cubic Ag₂Sn₃Pb [Pn-3m] was studied in GGA-PBEsol, where its minimum optical phonon frequency ω_min at the Γ point (imaginary modes negative) equals 25.76 cm^-1. tetragonal MgVCo₄Ga₂ [P4/mmm] (at the lattice parameters of MgVRh₄Ga₂) was studied in LDA, where its net magnetization equals 0.15 μ_B/atom.